Formula; Symmetry; Case; Theory; Remark; Result
ScAl7N8; Cm; interstitial Ni, an ordered alloy, with the pure elements as reservoirs; HSE; "a lower state may be missing; a hybrid suits this metal reservoir poorly; not checked against measurements"; "formation energy with Fermi level in mid gap 3.40 eV; most stable charge with Fermi level in mid gap 1 e; formation energy with Fermi level at valence band top (charge +2) -1.30 eV; formation energy with Fermi level at valence band top (charge +1) 0.71 eV; formation energy with Fermi level at valence band top (charge 0) 3.80 eV; formation energy with Fermi level at valence band top (charge -1) 8.84 eV"
reaction Hf(CH3NCH2)(N(CH3)2)3* → Hf(N(CH3)2)3* + CH3NCH2* on Hf/N-terminated HfN(100); -; -; rev-vdW-DF2; "this method missed its lab check; the program warned about an electronic state; no saddle, as the path falls straight to the products"; energy of the proposed path's top above the adsorbed reactant 1.29 eV
m-Hf0.5Zr0.5O2 (-111) slab in vacuum (P21/c, 6 cation layers); -; Hf and Zr in alternate planes, bare, doped with 1 Ge for Hf per 44 Å² cell, dopants in the second cation layer; r2SCAN+rVV10; not checked against measurements; "mean effective coordination number of Ge 5.5; mean bond length of Ge 1.920 Å; mean Bader charge of Ge 2.49 e; mean change in the bond vectors far from the dopants 0.03 Å"
Fd-3m Ge_(1−x)P_x with x = 0.463% (2.0×10²⁰ substitutional P atoms per cm³); -; periodic array of neutral dopants, at the undoped r2SCAN lattice, no spin-orbit coupling, conduction band edge taken at L; r²SCAN; not checked against measurements; dopant scattering potential for electrons (rms matrix element times cell volume, between states 1.11 Å⁻¹ apart and 0.03 eV from the band edge) 76 eV Å³
tricarbonyl(2,3-dimethylbutadiene)ruthenium adsorbed on Si(100)-(2×1), with one H on each dimer atom; -; coverage 0.85 per nm², intact; r2SCAN+rVV10; -; "deformation energy of the surface 0.01 eV; deformation energy of the adsorbate 0.01 eV; interaction energy of the deformed adsorbate and surface -0.55 eV; nonlocal dispersion term of the adsorption energy -0.45 eV"
11-cation-layer free-standing (210) slab of NaCl-type MgO (Fm-3m); -; bare; one-shot HSE06 on r2SCAN+rVV10 orbitals and geometries; "this method missed its lab check; the k-mesh can miss a band edge"; ionisation energy (from the bulk band edge, mean of both faces) 6.46 eV
amorphous In-Ga oxide (In:Ga = 1:2); -; "Ga atom (neighbours O at 1.85, 1.86, 1.87 and 1.87 Å; nearest metal Ga at 3.03 Å; 3.97 Å from the defect) at an O vacancy (charge +1; the missing O was bonded to 4 Ga; nearest metals Ga at 1.9 Å, Ga at 2.3 Å, Ga at 2.3 Å, Ga at 2.4 Å and Ga at 3.2 Å)"; LAK on r2SCAN geometries; "a learned potential made the glass; this form is never the stable one in HSE06"; "net s spin on the atom (in its PAW sphere) 0.002 electrons; net p spin on the atom (in its PAW sphere) 0.003 electrons; net d spin on the atom (in its PAW sphere) 0.001 electrons"
EtCp/Ru(0001); -; 1.02 nm² cell; optB88-vdW//rev-vdW-DF2; not checked against measurements; "mean formation energy per adsorbate (1.0 per nm², against CH4(g) and H2(g)) 4.66 eV; mean formation energy per adsorbate (2.0 per nm², against CH4(g) and H2(g)) 4.80 eV; mean formation energy per adsorbate (2.9 per nm², against CH4(g) and H2(g)) 5.01 eV; mean formation energy per adsorbate (3.9 per nm², against CH4(g) and H2(g)) 5.67 eV"
gaseous InMe(OSiMe3); -; name: methyl(trimethylsiloxo)indium; binary-encounter-Bethe (BEB) theory on Hartree-Fock orbitals with an ωB97M-V threshold; not checked against measurements; "electron-impact ionization rate coefficient (Maxwellian electrons, kT = 2 eV) 6.1e-16 m³/s; electron-impact ionization rate coefficient (Maxwellian electrons, kT = 3 eV) 4.3e-15 m³/s; electron-impact ionization rate coefficient (Maxwellian electrons, kT = 5 eV) 2.6e-14 m³/s; electron-impact ionization rate coefficient (Maxwellian electrons, kT = 10 eV) 1.4e-13 m³/s"
first intermediate on the reaction profile for Si-N bond breaking in water with HF as the etchant (SiCN represented by the Si(CH3)2(NH2)-NHSiH3 cluster); -; "3 further explicit waters, etchant at 1 mol/L, associative path; at this point: adduct"; ωB97M-V/SMD//B3LYP-D4; -; "Si-N Wiberg bond order (bond to the leaving group) 0.75; intrinsic atomic orbital charge on the central Si 1.62 e; intrinsic atomic orbital charge on the leaving N -1.15 e; Si-F Wiberg bond order (new bond) 0.43"
In-Ga-Zn oxide (amorphous, 2:2:1 metal atomic ratio); -; "O atom (bonded to 1 In and 2 Ga; 2.70 Å from the defect) at interstitial H (charge -1; as H on metal; nearest metals In at 1.8 Å, Ga at 2.7 Å, In at 2.9 Å, Ga at 3.3 Å and Ga at 3.7 Å)"; r²SCAN; "not checked against measurements; a learned potential made the glass; usually not the lowest form at this charge; includes a lasting rearrangement of the glass; without the cell's charged background, about 0.2 eV higher per unit of positive charge; with the core hole its sign may differ"; "initial-state O 1s binding-energy shift (relative to its element's mean in the defect-free film) 0.57 eV; initial-state O 1s binding-energy shift (relative to the same atom without the defect) -0.13 eV"
aqueous In-N scission with HF2⁻ as the etching species (In(OH)F(H2O)-NHIn(OH)2(H2O) cluster for InN); -; 3 further explicit waters, etchant at 1 mol/L, an alternative to the lowest path found, a path on which the metal first binds the new group; r2SCAN-D4/SMD//B3LYP-D4; "this method missed its lab check; the metal has fewer neighbors than in many solids, so may react far more easily than its film; the metal may hold too few waters; ωB97M-V's barriers on metals are below measured ones; forms with a further bridge, which can be much lower, were left out"; Gibbs energy barrier at 25 °C (largest rise from the reactants or any minimum reached first) 73.9 kJ/mol
(101) surface of α-cristobalite SiO2 with 4.9 F/nm²; -; "etch step (*O)2SiF2 + H(g) → (*O)SiHF2 + *O• (H• breaking the Si-O back bond, from the Si side; once the site has reacted with 1 HF), 1.63 nm² cell"; r2SCAN+rVV10; other bonds change too; length of the new Si-H bond in the product 1.46 Å
cubic InP; F-43m; Cu substituting for In, charge -2; r²SCAN; -; displacement of Cu from the lattice site 0.01 Å
[Cu(C2H2N3)2]⁻ in aqueous solution; -; "linear, singlet, ligand bound by 2 ring N; ligand, in any protonation state: 1,2,4-triazole"; B3LYP-D4/C-PCM with 12 explicit outer waters; -; "mean bond length from Cu to the ligand's ring N 1.879 Å; number of hydrogen bonds donated to the outer waters 0.00; number of hydrogen bonds accepted from the outer waters 7"
beta-Ga2O3; C2/m; Ni substituting for Ga, charge 0, spin 1/2, on the Ga site with 6 O at a mean 2.00 Å, about C1 symmetry; HSE; -; "net spin on all the Ga atoms 0.01 electrons; net spin on all the Ni atoms 0.90 electrons; net spin on all the O atoms 0.09 electrons"
[Sb(OH)5(H2O)](aq); -; octahedral, singlet; B3LYP-D4/C-PCM with no outer waters; -; "O-H bond length of the most positive H 0.975 Å; zero-point energy 239.3 kJ/mol; coordination number of Sb 6"
fragmentation of surface-bound SiH2OCH(CH3)2 into surface-bound CH3CH(CH3)O and SiH2 on the Si-terminated (021) plane of C49-type TiSi2 (a shortest, b longest); -; -; harmonic transition-state theory on RPBE//rev-vdW-DF2; -; "log10 of the forward rate constant in s⁻¹ (200 °C) 7.4; log10 of the forward rate constant in s⁻¹ (300 °C) 8.2; log10 of the forward rate constant in s⁻¹ (400 °C) 8.9; log10 of the backward rate constant in s⁻¹ (300 °C, per site at unit coverages) 7.4"
bare Mo(110); -; "surface Mo atom (bonded to 10 Mo, and to N of the adsorbate; 0.1 Å above the adsorbate-free surface's top heavy atom; one of 2 alike) beside intact adsorbed imidazole, coverage 0.89 per nm²"; PBEsol ΔSCF on r2SCAN+rVV10 geometries; its lab check passed, but had no case like this; "core-level Mo 3d5/2 binding energy (from the Fermi level, calibrated to one measured line) 227.82 eV; core-level Mo 3d5/2 binding-energy shift (relative to the substrate's own line) -0.08 eV"
lithium–lead neutral-atom pair in isolation; -; lowest electronic state found, relative to the separate atoms; scalar-relativistic PBE0; not checked against measurements; "interaction energy (0.125 Å apart) 10061.9 eV; interaction energy (0.15 Å apart) 7137.8 eV; interaction energy (0.2 Å apart) 3973.9 eV; interaction energy (0.25 Å apart) 2465.6 eV; interaction energy (0.3 Å apart) 1637.2 eV; interaction energy (0.35 Å apart) 1127.4 eV"
the reaction Nb(CH3)3Cl2(g) + 3 SiH3CH3(g) → NbSi2(s) + SiCl2(g) + 3/2 H2(g) + 6 CH4(g); -; -; ωB97M(2) with measured sublimation enthalpies and rev-vdW-DF2's formation energy of the solid; the same calculation in ωB97M-V missed its lab check; reaction enthalpy at 298 K -4.40 eV
cyclo[CH2CH2CH2CH2CH2CH2](a) → cyclo[CH2CH2CH2CH2CH2CH](a) + H(a) step on a RuAl(100) slab with Al termination; -; -; optB88-vdW//rev-vdW-DF2; the same calculation in rev-vdW-DF2 missed its lab check; "activation barrier from the adsorbed reactant 1.50 eV; energy of the transition state relative to the gas-phase reactant 0.98 eV"
gaseous CHI3; -; name: triiodomethane; B2GP-PLYP-D3(BJ)//ωB97X-D3(BJ); not checked against measurements; "adiabatic ionization energy (the cation is rearranged) 8.98 eV; vertical electron affinity 0.94 eV; adiabatic electron affinity 1.50 eV; anion vertical detachment energy 2.38 eV"
otherwise H-covered 4H-SiC(0001); -; reaction NH2* → NH2(g) (desorption of a radical) at a surface Si atom, a neighbouring Si bears H, 0.98 nm² cell; ωB97M-V//r2SCAN+rVV10; not checked against measurements; desorption energy 4.99 eV